Simulation summary

r2SCAN run on LaAuAl (#62), (100) surface plane, outermost layer Au, subsurface Al finished: E_vac − E_F = 4.04 eV
r2SCAN run on Ta2NiP (#11), (100) surface plane, outermost layer NiP, subsurface 2 Ta finished: E_vac − E_F = 4.43 eV
r2SCAN run on Fe2AlB2 MAB phase, (010) surface plane, outermost layer Fe, subsurface B finished: E_vac − E_F = 4.27 eV
r2SCAN run on ZrCoIrIn (#216), (100) surface plane, outermost layer CoIr, subsurface ZrIn finished: E_vac − E_F = 4.39 eV
r2SCAN run on Ca3Co4P4 (#217), (211) surface plane, outermost layer CoP (out of CaCoP), subsurface 2 Co finished: E_vac − E_F = 3.85 eV
r2SCAN run on Si7C (#215), (110) surface plane, outermost layer Si3C, subsurface Si finished: E_vac − E_F = 4.62 eV
r2SCAN run on BiNiSe (#198), (110) surface plane, outermost layer a half-occupied layer of Se, subsurface Ni finished: E_vac − E_F = 4.82 eV
r2SCAN run on Y3Mg2Ir2PtZn (#38), (011) surface plane, outermost layer YMgPt, subsurface Zn finished: E_vac − E_F = 3.36 eV
r2SCAN run on Cu2BeSnSe4 (#82), (103) surface plane, outermost layer Se, subsurface Be finished: E_vac − E_F = 5.44 eV
r2SCAN run on Sc3NiAl3Ge2 (#189), (0001) surface plane, outermost layer Sc3Ni, subsurface Al3Ge2 finished: E_vac − E_F = 3.75 eV
r2SCAN run on Sc3PdPt2In3 (#189), (11-20) surface plane, outermost layer 2 In, subsurface PdPt2 finished: E_vac − E_F = 4.08 eV
r2SCAN run on YFe6Ga6 (Immm), (010) surface, ending in Ga over 6 Fe finished: E_vac − E_F = 4.68 eV
r2SCAN run on Zr2NbZn (#123), (101) surface plane, outermost layer Zr, subsurface Zn finished: E_vac − E_F = 3.36 eV
r2SCAN run on ScTaRu2 (#123), (001) surface plane, outermost layer Ru, subsurface Ta finished: E_vac − E_F = 3.82 eV
r2SCAN run on HfNiCuSi2 (#119), (001) surface plane, outermost layer Si, subsurface Hf finished: E_vac − E_F = 4.91 eV
r2SCAN run on Mn4Co3 (#148), (3-2-12) surface plane, outermost layer Mn4Co3, subsurface Mn4Co3 finished: E_vac − E_F = 4.51 eV
r2SCAN run on Ca3Al2Si2 (Immm), (001) surface, ending in Ca over Si finished: E_vac − E_F = 2.12 eV
r2SCAN run on Mn3Pd5 (#65), (110) surface plane, outermost layer Pd, subsurface Mn finished: E_vac − E_F = 4.31 eV
r2SCAN run on LaAl4 (#139), (101) surface plane, outermost layer Al, subsurface Al and Al finished: E_vac − E_F = 4.43 eV
r2SCAN run on BaLaRh4 (#216), (111) surface plane, outermost layer Ba, subsurface 3 Rh finished: E_vac − E_F = 1.55 eV
r2SCAN run on Ni5Pt3 (#65), (110) surface plane, outermost layer a half-occupied layer of Ni, subsurface NiPt finished: E_vac − E_F = 4.61 eV
r2SCAN run on Cu2IrO5 (#15), (20-1) surface plane, outermost layer 2 O, subsurface O and Cu finished: E_vac − E_F = 6.87 eV
r2SCAN run on CeNi4Si (#65), (010) surface plane, outermost layer Ni, subsurface 2 Ni finished: E_vac − E_F = 4.95 eV
r2SCAN run on Mn4CoAl5 (P4/mmm), (105) surface, ending in Mn4CoAl5 over Mn4CoAl5 finished: E_vac − E_F = 4.68 eV